Simulation summary

When Sc4C3 in I-43d is calculated with HSE06, the theoretical least direct gap is 1.01 eV.
When Rb2YBiS4 in P2/m is calculated with HSE06+D3, the theoretical least direct gap is 3.02 eV, the density is 4.65 g/cm³ and the energy above competing phases is -1 meV/atom.
When cubic rubidium manganese trichloride is calculated with HSE06, the theoretical least direct gap is 5.54 eV and the density is 3.14 g/cm³. Experiment gives RbMnCl3 (hexagonal, hexagonal BaTiO3 type, P63/mmc) a density of 3.107 g/cm³ (X-ray density).
When PbGe2I6 in #166 is calculated with r2SCAN+rVV10, the theoretical least direct gap is 2.14 eV.
We ran HSE06 on CsK2Ag3P2 in #166 and found that its theoretical least direct gap is 1.61 eV.
When Ge3Te2Se in #8 is calculated with HSE06, the theoretical least direct gap is 0.94 eV.
When potassium hexafluoropalladate(IV) in #164 is calculated with r2SCANh, the theoretical least direct gap is 3.85 eV and the density is 3.83 g/cm³.
When KTl2PdCl5 in P4/mmm is calculated with HSE06, the theoretical least direct gap is 2.20 eV and the density is 4.50 g/cm³.
When K2PdAs2 in #63 is calculated with HSEsol, the theoretical least direct gap is 1.80 eV and the density is 3.81 g/cm³.
We ran r2SCAN on MgBe5P4 in #160 and found that its theoretical least direct gap is 1.57 eV.
We ran HSE06 on RbKCN2 in #164 and found that its theoretical least direct gap is 3.67 eV.
We ran HSE06 on Mg2ThSe4 in #66 and found that its theoretical least direct gap is 2.20 eV.